compound  space group  case  method  result
InAsS4  I-4  at 600 K  r²SCAN+rVV10  median free path of the heat carriers 15 nm; median group speed of heat-conducting phonon modes 2.0 km/s; median heat-carrier lifetime 6.9 ps
ThCu2Si2  I4/mmm  -  PBEsol + spin-orbit coupling  plasma frequency along the a axis 3.9 eV; ħω_p,c 3.0 eV